{"compound": "O3Pt2S3Si2", "space_group": "Cm, No. 8", "method": "MACE-MPA-0 (machine-learned potential)", "remark": "doubtful: it includes the strain energy of another functional's geometry", "formation energy [eV/atom]": -1.07}
{"compound": "Ag2InSb", "space_group": "Pmmm, No. 47", "method": "DFT-HSE06", "remark": "doubtful: it includes the strain energy of another functional's geometry", "formation energy [eV/atom]": 0.15}
{"compound": "CHf2NTa", "space_group": "R3m, No. 160", "method": "SCAN+rVV10", "remark": "doubtful: it includes the strain energy of another functional's geometry", "formation energy [eV/atom]": -1.16}
{"compound": "BrCl4Fr2Na3", "space_group": "Cm, No. 8", "method": "DFT-r2SCAN", "formation energy [eV/atom]": -2.06}
{"compound": "B6ScTi2", "space_group": "P6/mmm, No. 191", "method": "LAK", "formation energy [eV/atom]": -0.99}
{"compound": "BiHf2NaO6", "space_group": "Imm2, No. 44", "method": "r²SCAN+D3(BJ)-ATM", "formation energy [eV/atom]": -2.88}
{"compound": "LaAlCO", "space_group": "P63mc", "method": "DFT (LDA)", "remark": "doubtful: it includes the strain energy of another functional's geometry", "formation energy [eV/atom]": -1.54}
{"compound": "GeMg2Se4", "space_group": "I-42m, No. 121", "method": "DFT-PBEsol", "formation energy [eV/atom]": -0.77}
{"compound": "Cu3HfS4", "space_group": "I-42m, No. 121", "method": "DFT-PBEsol", "formation energy [eV/atom]": -0.66}
{"compound": "Ca2H2Se", "space_group": "I4/mmm, No. 139", "method": "PET-OMAD-S (machine-learned potential)", "formation energy [eV/atom]": -1.16}
{"compound": "TiPdAl", "space_group": "P-62m", "method": "MACE-MPA-0 (machine-learned potential)", "formation energy [eV/atom]": -0.65}
{"compound": "Na2ScSe4Y", "space_group": "P2/m, No. 10", "method": "MACE-MPA-0 (machine-learned potential)", "formation energy [eV/atom]": -1.65}